DFT results

W3Mo4 (Fmm2) (at 2 GPa) was studied in PBEsol, where its near-Fermi-level density of states (DOS, window half-width ≈ 0.2 eV) equals 0.577 states/eV per atom.